According to transition-state theory on HSE06-D3(BJ)//r²SCAN+rVV10, the reaction O-H* + Ru(EtCp)2 → O-Ru(EtCp)* + EtCpH (Ru(EtCp)2 = bis(ethylcyclopentadienyl)ruthenium) at a full inhibitor layer of benzotriazole (bound by benzotriazole + OH* → C6H4N3* + H2O; 2.1 per nm²), less one molecule per cell, on a-SiO2 (4.1 OH/nm²) (in-plane cell area 1.45 nm², pressure of the gas 10 Pa) (remark: not checked against measurements; one patch of a glass that a learned potential made; the product can fall back, so it assumes a further step that takes 1 s; the reference layer relaxed to a lower form; the slab has a lower form; with estimated vibrations) has a base-10 logarithm of the per-site net rate in s⁻¹ at 150 °C, assuming no competing reactions of -17.6, a base-10 logarithm of the per-site net rate in s⁻¹ at 250 °C, assuming no competing reactions of -14.0 and a base-10 logarithm of the per-site net rate in s⁻¹ at 350 °C, assuming no competing reactions of -11.5.